{"compound": "H interstitial at the Ti5Si3/Si0.5Ge0.5 interface with Ti5Si3(0001) ∥ Si0.5Ge0.5(111)", "system": "1.88×10¹⁴/cm²", "method": "HSE06", "remark": "an idealized interface; the same calculation in r2SCAN failed its lab check", "change in the conduction-band Schottky barrier with dopant segregation (doped − undoped) [eV]": -0.06}
{"compound": "PbSnO3/LaxY1−xScO3 (x = 0.5) grown on NdScO3(001)", "method": "a dielectric-dependent hybrid with spin–orbit coupling", "remark": "this method failed a lab check: barrier for electrons", "CBO (La0.5Y0.5ScO3 relative to PbSnO3) [eV]": 2.610}
{"compound": "a-ZrO2 with a crystalline HfMoN2 metal gate, interfacial oxygen 2 nm⁻²", "method": "r²SCAN", "remark": "a learned potential made the glass", "vacuum work function of the electrode cleaved from the insulator [eV]": 5.095, "work of separation W_sep without relaxation [J/m^2]": 4.242}
{"compound": "La(111) on a C-ended antiperovskite-type Ti3AlC(111) substrate", "method": "r2SCAN+rVV10", "reversible work per unit area to separate the interface into two free surfaces [J/m^2]": 2.95, "effective work of adhesion min(W_sep, 2γ_metal) [J/m^2]": 1.70, "wetting angle [°]": 0, "equilibrium interfacial distance d0 [Å]": 1.59}
{"compound": "InGaSb2(100) [zincblende (110)]/ZnAl2O4(110) heterostructure", "method": "r2SCAN+rVV10 with HSE06 band edges", "VBO (InGaSb2 relative to ZnAl2O4) [eV]": 3.48, "CBO (InGaSb2 relative to ZnAl2O4) [eV]": -2.45}
{"compound": "SrCO3(001)/Ba3P4(010) heterostructure", "method": "r2SCAN+rVV10 with HSE06 band edges", "VBO (SrCO3 relative to Ba3P4) [eV]": -4.02, "CBO (SrCO3 relative to Ba3P4) [eV]": 1.31}
{"compound": "GaP(111)A on a GaAs(111)B substrate, fit 4", "method": "r2SCAN+rVV10", "reversible work per unit area to separate the interface into two free surfaces [J/m^2]": 2.66, "d_min across the interface [Å]": 2.39, "interface dipole [eV]": -0.34}
{"compound": "CuZn(110) on TiO2(101) (anatase structure)", "method": "r2SCAN+rVV10", "equilibrium interfacial distance d0 [Å]": 1.96}
{"compound": "Pt/H-terminated diamond(110) Schottky contact", "method": "r2SCAN with HSE06 band edges", "remark": "this method failed its lab check", "n-SBH [eV]": 4.86, "p-SBH [eV]": 0.44}
{"compound": "β-AlGaO3/β-Al0.25In0.5Ga1.25O3 grown on β-Ga2O3(010)", "method": "a dielectric-dependent hybrid with spin–orbit coupling", "remark": "this method failed a lab check: barrier for holes", "VBO (β-AlGaO3 relative to β-Al0.25In0.5Ga1.25O3) [eV]": -0.136}
{"compound": "Sc5Ge3(0001) on a GaAs(111)B substrate", "method": "r2SCAN+rVV10", "remark": "this method failed a lab check: work of separation", "work per unit area to separate the interface into two free surfaces [J/m^2]": 2.31}
{"compound": "CuPd(110) on a rutile-type RuO2(110) substrate", "method": "r2SCAN+rVV10", "reversible work per unit area to separate the interface into two free surfaces [J/m^2]": 1.82, "effective work of adhesion min(W_sep, 2γ_metal) [J/m^2]": 1.82, "wetting angle [°]": 94, "equilibrium interfacial distance d0 [Å]": 1.54}